r2SCAN gives trirutile Bi2MgO6 a lattice thermal conductivity along the most conductive direction at room temperature (BTE, r2SCAN) of 13.31 W/m-K, a cutoff MFP giving half of the total lattice thermal conductivity at room temperature by the BTE with the r2SCAN meta-GGA of 75.4 nm, a mean κ_lat at room temperature with no phonon–isotope scattering (r2SCAN phonon BTE) of 13.24 W/m-K and a r2SCAN BTE 4ph share of heat-carrying phonon scattering at room temperature of 5 %.

r2SCAN, of the electrons alone, at long wavelengths gives AlC2Ca2Cu (Ibam, #72) a n_max − n_min of 0.629 and a refr. index of 3.560.

DD-r2SCANH gives Cl3K (Pbca, #61) a calculated Eg of 5.53 eV.

r2SCAN+rVV10 gives FeGaTe2 (C2/m) a volumetric mass density of 5.66 g/cm3, a decomposition energy (negative if stable) of 30 meV/atom and a cohesive energy of 3.48 eV per atom.

r2SCAN gives PtSnTe (Pca21, #29) a cell volume per atom of 23.4 A^3/atom.

r2SCANh predicts that ILa2Pt2 (P-6m2, #187) has a cell volume per atom of 30.4 A^3/atom.

r2SCAN predicts that BeTe4Zn3 (I-42m, #121) has an electron DOS mass of 0.409 mₑ, a smallest principal value of the conduction-band effective mass tensor of 0.22 mₑ, a maximum directional electron effective mass of 0.23 mₑ, a vertical energy gap from the conduction band edge to the next band up of 0.26 eV, a hole density-of-states effective mass of 1.233 mₑ and a hole effective mass in the lightest direction of 0.493 mₑ.

r2SCAN+rVV10 predicts that Ag3RbSeTe (C2/m, #12) has a formation energy from the elements of -0.46 eV per atom.

r2SCAN+rVV10 gives KLi5Se3 (Amm2, #38) a magnetic moment of 0.00 μB/atom.

r2SCAN gives Li2P2Sc (P-3m1, #164) a formation energy from the elements of -0.96 eV per atom.

r2SCAN, harmonic gives rock-salt GdN a lowest zone-centre optical mode frequency calculated with r2SCAN (negative if imaginary) of 136 cm⁻¹, a r2SCAN maximum zone-center phonon frequency without the nonanalytic correction of 136 cm⁻¹, a r2SCAN frequency of the softest cell-doubling mode (imaginary shown as negative) of 96 cm⁻¹, a r2SCAN most negative phonon frequency (0 if no imaginary modes) of 0 cm⁻¹, a highest phonon frequency calculated with r2SCAN of 557 cm⁻¹ and a r²SCAN mean phonon frequency of 250 cm⁻¹.

rev-vdW-DF2 gives P4W (C2/c, #15) a volumetric mass density of 6.25 g/cm3, a decomposition energy (negative if stable) of -19 meV/atom and an electronic DOS g(EF) of 0.10 per eV per atom.

r2SCAN gives B2Pa (P6/mmm, #191) a formation energy from the elements of -0.69 eV per atom.

PBE predicts that MgZnSn (F-43m) has a volumetric mass density of 5.13 g/cm3, a decomposition energy (negative if stable) of 16 meV/atom, a cohesive energy of 2.03 eV per atom and an electronic DOS g(EF) of 0.24 per eV per atom.

r2SCAN, from the Fermi surface predicts that B3NiW3 (Cmcm, #63) has a mean plasma frequency of 4.20 eV.

r2SCAN gives Be2PdS3 (P-4m2, #115) a formation energy from the elements of -0.95 eV per atom.

In the lab, Li2O3Si (Cmc21) shows a density of 2.48 g/cm³. r2SCAN+rVV10 gives Li2O3Si (Cmc21, #36) a volumetric mass density of 2.58 g/cm3, a decomposition energy (negative if stable) of -45 meV/atom and a cohesive energy of 5.53 eV per atom.

phonons alone in r2SCAN, at 300 K gives BaGe2Ir2 (I4/mmm, #139) a r2SCAN electron mean free path at room temperature of 14.0 nm.

In experiments on BaH2 (Pnma), the formation enthalpy is -177 kJ/mol (298 K). r2SCAN+rVV10 predicts that BaH2 (P63/mmc, #194) has a formation energy from the elements of -0.65 eV per atom.

HSE06 gives Cd3O5Sr2 (R3m, #160) a magnetic moment of 0.00 μB/atom.

HSE06 gives CCaCsF4LuN2 (Pnma, #62) a calculated Eg of 5.30 eV.

HSE06 gives F6PbRaSr (Imm2, #44) a cell volume per atom of 18.5 A^3/atom.

r2SCAN predicts that GeIr3Zn2 (P-3m1, #164) has a minimum plasma energy ħω_p over all directions of 5.01 eV, a highest Drude plasma frequency along any direction of 5.89 eV, a root mean square Fermi velocity of 9.45 10⁵ m/s, a ρ0λ of 15.4 10⁻¹⁶ Ω m², a ρλ along the best axis of 14.2 10⁻¹⁶ Ω m² and a resistivity–mean free path product along the least favorable axis of 18.4 10⁻¹⁶ Ω m².

r2SCAN gives CuSn2Sr (Cmcm, #63) a solar-weighted absorptance of a planar surface of 45 %, a plasmonic quality factor −ε1/ε2 at 532 nm of 0.00, a R(532 nm) of 49 %, a T_vis (daylight, 10 nm thick film) of 29 % and a 532 nm reflectivity contrast between light polarizations of 3 points.